Calculated properties

the Cu adatom on Al-terminated θ-CuAl2(001) (ideal cut, lowest-energy termination) was studied in r2SCAN (remark: not checked against measurements), where its Vineyard pre-exponential factor equals 5.1 THz and its TS imaginary frequency (magnitude) equals 1.7 THz.
Within r²SCAN+rVV10, the reaction Ta-O-H* + HfCl4 → Ta-O-HfCl3* + HCl (next cycle's ligand exchange; following O-H* + TaCl5 → O-TaCl4* + HCl and then O-TaCl4* + H2O → O-TaCl3(OH)* + HCl and then O-TaCl3(OH)* + H2O → O-TaCl2(OH)2* + HCl and then O-TaCl2(OH)2* + H2O → O-TaCl(OH)3* + HCl and then O-TaCl(OH)3* + H2O → O-Ta(OH)4* + HCl; the grafted Ta is bonded to one O and one OH of the surface) on α-cristobalite SiO2(101) with 4.9 single Si-OH groups per nm² (1.63 nm² cell) (remark: not checked against measurements) is found to have a binding energy before reaction (negative if bound) of -2.14 eV, a reaction energy with both reactants and products at infinite separation of -0.92 eV, a reaction energy from separated reactants to separated products, best site found of -1.07 eV, a pre-desorption reaction energy, from separated reactants to adsorbed products of -1.24 eV and an energy of desorption of the gaseous product of 0.32 eV.
Interstitial Mn in HfO2 [Pca21] (in the lowest form on its migration path) was studied in r2SCAN (remark: depends on the cell's size; not checked against measurements), where its ΔV_rel (q = +3, E_F = E_V) equals 15.6 Å3 and its V_rel (q = +3, E_F = CBM) equals 20.9 Å3.
A C atom (in C4F5; bonded to 2 C and F) of reacted hexafluorobutadiene (split into C4F5 (on Si) and F (on Si)) on Si(100)-(2×1) with every dimer capped by one OH and one H, the OH groups aligned on one side of the row (coverage 0.85 per nm²) was studied in HSE06 ΔSCF on r²SCAN+rVV10 geometries (remark: its lab check passed, but had no case like this; other products may be lower), where its C 1s BE (vs. E_vac of the adsorbate-free surface, one-point calibration to experiment) equals 292.31 eV.
Within HSE06 on r²SCAN geometries, an O atom (bonded to 2 In and 2 Zn; 3.05 Å from the defect) at interstitial H (charge -1; as a hydroxyl; nearest metals In at 2.5 Å, Zn at 2.6 Å, In at 2.6 Å, Ga at 2.8 Å and Zn at 2.8 Å) in amorphous InGaZnO4 generated with a cooling rate of 3 K/ps (remark: such values missed their lab check; a learned potential made the glass; it may ionize in a larger cell; metals trap two of the electrons, and in HSE06 such forms are almost never as stable as charge +1) is found to have a ¹⁷O quadrupolar coupling constant C_Q of -1.82 MHz.
Within r2SCAN, an extra Mo atom in porous organosilicate glass (SiCOH) with two methyl groups to three Si (charge +1, mean over cells) (remark: not checked against measurements; the glass is a bond-switching model; an electronic state is unsure; a saddle is unconfirmed; a lower path may be missing) is found to have a ΔE‡ for 10 Å migration from the lowest-energy site of 2.40 eV.
wurtzite AlN with B on 16.7% of the cation sites ((0001) film at -3% biaxial strain, one quasi-random Al40B8N48 cell) was studied in r²SCAN+rVV10, where its calculated density equals 3.467 g/cm^3, its effective polar phonon frequency perpendicular to c equals 736 cm-1 and its effective IR-active phonon frequency for E ∥ c equals 574 cm-1.
The Lu vacancy in LuSi [Cmcm] was studied in RPBE + dilute-defect thermodynamics with r²SCAN vibrations (remark: the same calculation in r2SCAN missed its lab check on diffusion in compounds), where its log10 of the equilibrium defect site fraction (per lattice site) at 400 °C, on-stoichiometry equals -13.2, its lg c_d at thermal equilibrium, 400 °C, +0.2 at.% Lu off stoichiometry, c_d per lattice site equals -24.0 and its lg c_d at thermal equilibrium, 400 °C, +0.2 at.% Si off stoichiometry, c_d per lattice site equals -6.3.
Within r²SCAN on r²SCAN+rVV10 geometries, a surface O atom (bonded to 2 Al, and to Al of the adsorbate; accepting an H bond from O; 0.1 Å above the adsorbate-free surface's top heavy atom) beside the adsorbed product of the step O-H* + AlEt3 → O-AlEt2* + C2H6 on hydroxyl-covered (0001) face of alpha-Al2O3 bearing 15.3 bridged OH groups per square nanometre (coverage 0.73 per nm²) (remark: the product may have lower forms) is found to have a ground-state q_Bader(O) of -1.65 e and a Bader atomic charge q(O) in the core-hole final state, hole charge counted of -0.94 e.
Within CCSD(T)//ωB97X-D3(BJ), the gas-phase dissociative ionization e⁻ + tBuOH → OtBu⁺ (rearranged) + H + 2 e⁻ (parent molecule: tert-butanol) is found to have a thermochemical reaction threshold ΔE(0 K) of 10.45 eV.
the third transition state for cleavage of the W–O bond in the WO3 cluster model WO2(OH)-OWO2OH by HF2⁻ in aqueous solution (3 further explicit waters, etchant at 1 mol/L, a path on which the metal first binds the new group; at this point: W-O breaks) was studied in B3LYP-D4/C-PCM, where its d(W–O) for the bond to the leaving group equals 3.048 angstrom and its imag. freq. (abs. value) equals 60 cm-1.
the gas-phase dissociative ionization e⁻ + EtNH2 → C2H5⁺ + NH2 + 2 e⁻ (parent molecule: ethylamine) was studied in B2GP-PLYP-D3(BJ)//ωB97X-D3(BJ) (remark: this method's mean absolute error is over its lab check's limit), where its thermochemical reaction threshold ΔE(0 K) equals 11.57 eV.
Within HSE06-D3(BJ)//r²SCAN+rVV10, the reaction OH* + AcOH → OAc* + H2O (AcOH = acetic acid) on β-Si3N4(0001) with 6.0 OH/nm² and 6.0 NH/nm² (1.50 nm² cell) (remark: not checked against measurements; the slab has a lower form) is found to have a ΔE_rxn (separated reactants → adsorbed products) of -0.20 eV, a reaction energy to the fully separated products, referenced to the separated reactants of -0.05 eV and an energy required to desorb the gaseous product of 0.15 eV.
Within optB88-vdW//rev-vdW-DF2, Co(tmeda)Cl2* + Al(C2H5)3* → Co(tmeda)Cl* + Al(C2H5)3Cl* on the Al/Co-terminated CoAl(110) surface (tmeda: tetramethylethylenediamine) (remark: the same calculation in rev-vdW-DF2 missed its lab check; only an estimate, as no saddle converged) is found to have a ΔE‡ from the separately adsorbed reactants of 1.01 eV.
Interstitial C in wurtzite AlN [P63mc] (charge +4, C3v symmetry, atom: the defect's C, with 3 N and 3 Al as neighbours) was studied in r2SCAN, where its highest local vibrational mode (LVM) frequency with only this atom allowed to move equals 1073 cm-1, its second-highest vibrational wavenumber from the single-atom partial Hessian (all other atoms frozen) equals 1071 cm-1 and its Einstein wavenumber along the softest principal axis (all other atoms fixed) equals 720 cm-1.
an isolated slab with 5 metal-atom layers built from bulk P21/c ZrO2 in the (-111) orientation (with 2 H2O taken up on each face per 44 Å² cell) was studied in r²SCAN+rVV10 (remark: not checked against measurements; sensitive to the arrangement of H; the k-mesh can miss a band edge), where its ionization energy averaged over both surfaces equals 6.61 eV, its electron affinity E_vac − E_C (avg. of both sides) equals 2.38 eV and its calculated electronic band gap (counting any surface states) equals 4.23 eV.
gaseous Te(CF3)⁻ (singlet, anion of: (trifluoromethyl)tellurium) was studied in ωB97X-D3(BJ), where its tellurium–carbon distance equals 2.141 angstrom.
calcium-doped HfO2 in the polar Pca2_1 phase, Ca on 3.12% of cation sites with compensating V_O on 1.56% of O sites ((111) film at -3% biaxial strain, one quasi-random Hf31CaO63 cell) was studied in r²SCAN+rVV10, where its mean Bader net atomic charge on calcium equals 1.57 e, its mean Bader net atomic charge on hafnium equals 2.72 e and its mean Bader net atomic charge on oxygen equals -1.36 e.
Within r²SCAN+rVV10, zinc-doped ZrO2 in the polar Pca2_1 phase, Zn on 6.25% of cation sites with compensating V_O on 3.12% of O sites (stress-free, one quasi-random Zr30Zn2O62 cell, uniform polarization reversal with the polar and spacer layers swapping roles) is found to have a mean distance moved by the anions relative to the cations of 0.475 angstrom and a Z* of an anion averaged over its travel of -1.98 e.
Interstitial Li (Li_i) diffusion in cubic BAs [F-43m] (path: the lowest for long-range travel, charge +1) was studied in HSE06 (remark: not checked against measurements), where its activation barrier for hopping equals 1.42 eV, its migration volume ΔV_m = ∂E_m/∂P equals 2.7 Å3, its strain derivative of the migration barrier for biaxial strain in the (001) plane (tensile positive) equals -37 meV/%, its (∂E_m/∂ε)_min over orientations, uniaxial stress along [110], tension positive equals -42 meV/% and its (∂E_m/∂ε)_max over orientations, uniaxial stress along [110], tension positive equals 5 meV/%.
Within LAK on r²SCAN geometries, a Zn atom (bonded to 4 O at 1.96 to 2.05 Å) in amorphous In-Ga-Zn oxide (In:Ga:Zn = 5:1:3) (defect-free, quenched sample 4) (remark: such values missed their lab check; a learned potential made the glass) is found to have a ⁶⁷Zn C_Q of -7.5 MHz.
The reaction HfCp2Me2 → Hf(C5H5)2Me* + Me* (HfCp2Me2 = bis(cyclopentadienyl)dimethylhafnium) on amorphous MoO3 with 4.1 OH/nm² (model of the native oxide on Mo) (1.46 nm² cell) was studied in HSE06-D3(BJ)//r²SCAN+rVV10 (remark: r2SCAN+rVV10 missed its lab check on barriers; from a constrained structure, not a true saddle; one patch of a glass that a learned potential made), where its activation barrier relative to the adsorbed state equals 0.89 eV and its saddle-point energy relative to the isolated reactants equals -0.06 eV.
H out-diffusion at the stepped Mo(321) surface (1.8 H atoms/nm², from its most stable site 2.15 to 4.3 Å deep to that up to 2.15 Å deep, no tunneling) was studied in r²SCAN+rVV10 + harmonic transition-state theory on rescaled rev-vdW-DF2 geometries and vibrations, where its lg(k/s⁻¹) at 200 °C equals 10.7, its lg(k/s⁻¹) at 300 °C equals 11.1 and its lg(k/s⁻¹) at 400 °C equals 11.5.
the gas-phase ion-pair formation e⁻ + Ta(O)H2 → Ta(O)H⁺ + H⁻ + e⁻ was studied in B2GP-PLYP-D3(BJ)//ωB97X-D3(BJ) (remark: not checked against measurements; a ground state's spin is unsure), where its thermochemical reaction threshold ΔE(0 K) equals 10.35 eV.